Calculated properties

When the cesium gold germanide Cs3AuGe4 (No. 59) (+2.4% biaxial strain in the (001) plane) is calculated with MACE-MPA-0+D3(BJ) (machine-learned potential), the elastic strain energy is 4.616 meV per atom and the average of the two in-plane principal stresses (tension taken as positive) is 0.805 GPa. We ran SevenNet-0 (machine-learned potential) on Cd2SSe (R-3m) (+4.5% shear strain between [1-100] and [11-20]) and found that its elastic strain energy is 3.248 meV per atom and its shearing stress is 1.039 GPa.